r²SCAN+rVV10 run on Ag2GeSe2S (Cmc21) finished: splitting of the top two valence bands = 0.19 eV
r²SCAN+rVV10 run on LiCuGa2Te4 (I-4) finished: splitting of the top two valence bands = 0.02 eV
r²SCAN+rVV10 run on NaCuThTe₃ (Cmcm) finished: splitting of the top two valence bands = 0.00 eV
r²SCAN+rVV10 run on LiB₂N₂H₁₁ (P2₁/c) finished: splitting of the top two valence bands = 0.00 eV
r2SCAN run on SrO₂ (C2/c) finished: splitting of the top two valence bands = 0.02 eV
r2SCAN run on lawsonite (CaAl₂Si₂O₇(OH)₂·H₂O) (Cmcm) finished: splitting of the top two valence bands = 0.00 eV
r2SCAN run on ErS₂ (P2₁/c) finished: splitting of the top two valence bands = 0.00 eV
r2SCAN run on Rb2PbHgO4 (C2) finished: splitting of the top two valence bands = 0.38 eV